Formula	Case	Theory	Remark	Result
gaseous InI	name: indium monoiodide	G0W0@ωB97X-D3(BJ)//ωB97X-D3(BJ)	-	binding energy of occupied level 1 (counted from the highest, with levels of like energy grouped) 8.8 eV
gaseous BCl(NMe3)	name: chloro(trimethylamine)boron	G0W0@ωB97X-D3(BJ)//ωB97X-D3(BJ)	-	binding energy of occupied level 1 (counted from the highest, with levels of like energy grouped) 6.8 eV; binding energy of occupied level 2 (counted from the highest, with levels of like energy grouped) 11.2 eV; binding energy of occupied level 3 (counted from the highest, with levels of like energy grouped) 11.5 eV; binding energy of occupied level 4 (counted from the highest, with levels of like energy grouped) 12.4 eV; binding energy of occupied level 5 (counted from the highest, with levels of like energy grouped) 14.1 eV; binding energy of occupied level 6 (counted from the highest, with levels of like energy grouped) 14.4 eV
gaseous InCl(OH)	name: chloro(hydroxo)indium	G0W0@ωB97X-D3(BJ)//ωB97X-D3(BJ)	not checked against measurements	binding energy of occupied level 1 (counted from the highest, with levels of like energy grouped) 9.0 eV; binding energy of occupied level 2 (counted from the highest, with levels of like energy grouped) 11.3 eV; binding energy of occupied level 3 (counted from the highest, with levels of like energy grouped) 11.5 eV; binding energy of occupied level 4 (counted from the highest, with levels of like energy grouped) 11.7 eV; binding energy of occupied level 5 (counted from the highest, with levels of like energy grouped) 12.5 eV; binding energy of occupied level 6 (counted from the highest, with levels of like energy grouped) 13.1 eV
gaseous As2	name: diarsenic	G0W0@ωB97X-D3(BJ)//ωB97X-D3(BJ)	-	binding energy of occupied level 1 (counted from the highest, with levels of like energy grouped) 9.6 eV; binding energy of occupied level 2 (counted from the highest, with levels of like energy grouped) 10.1 eV; binding energy of occupied level 3 (counted from the highest, with levels of like energy grouped) 15.6 eV
gaseous Hf(CH2SiMe3)Cl3	name: trichloro(trimethylsilylmethyl)hafnium	G0W0@ωB97X-D3(BJ)//ωB97X-D3(BJ)	not checked against measurements	binding energy of occupied level 1 (counted from the highest, with levels of like energy grouped) 10.0 eV; binding energy of occupied level 2 (counted from the highest, with levels of like energy grouped) 11.0 eV; binding energy of occupied level 3 (counted from the highest, with levels of like energy grouped) 11.8 eV; binding energy of occupied level 4 (counted from the highest, with levels of like energy grouped) 11.8 eV; binding energy of occupied level 5 (counted from the highest, with levels of like energy grouped) 12.1 eV; binding energy of occupied level 6 (counted from the highest, with levels of like energy grouped) 12.6 eV
gaseous Sc(OH)(OEt)2	name: diethoxo(hydroxo)scandium	G0W0@ωB97X-D3(BJ)//ωB97X-D3(BJ)	not checked against measurements	binding energy of occupied level 1 (counted from the highest, with levels of like energy grouped) 9.8 eV; binding energy of occupied level 2 (counted from the highest, with levels of like energy grouped) 10.2 eV; binding energy of occupied level 3 (counted from the highest, with levels of like energy grouped) 11.2 eV; binding energy of occupied level 4 (counted from the highest, with levels of like energy grouped) 13.1 eV; binding energy of occupied level 5 (counted from the highest, with levels of like energy grouped) 13.4 eV; binding energy of occupied level 6 (counted from the highest, with levels of like energy grouped) 14.0 eV
gaseous S(OH)(OEt)	name: ethoxo(hydroxo)sulfur	G0W0@ωB97X-D3(BJ)//ωB97X-D3(BJ)	-	binding energy of occupied level 1 (counted from the highest, with levels of like energy grouped) 9.0 eV; binding energy of occupied level 2 (counted from the highest, with levels of like energy grouped) 11.3 eV; binding energy of occupied level 3 (counted from the highest, with levels of like energy grouped) 11.9 eV; binding energy of occupied level 4 (counted from the highest, with levels of like energy grouped) 13.2 eV; binding energy of occupied level 5 (counted from the highest, with levels of like energy grouped) 13.4 eV; binding energy of occupied level 6 (counted from the highest, with levels of like energy grouped) 14.2 eV
gaseous MoCp2(NH2)	name: amidobis(cyclopentadienyl)molybdenum	G0W0@ωB97X-D3(BJ)//ωB97X-D3(BJ)	not checked against measurements	binding energy of occupied level 1 (counted from the highest, with levels of like energy grouped) 5.2 eV; binding energy of occupied level 2 (counted from the highest, with levels of like energy grouped) 5.7 eV; binding energy of occupied level 3 (counted from the highest, with levels of like energy grouped) 6.0 eV; binding energy of occupied level 4 (counted from the highest, with levels of like energy grouped) 7.9 eV; binding energy of occupied level 5 (counted from the highest, with levels of like energy grouped) 8.9 eV; binding energy of occupied level 6 (counted from the highest, with levels of like energy grouped) 9.0 eV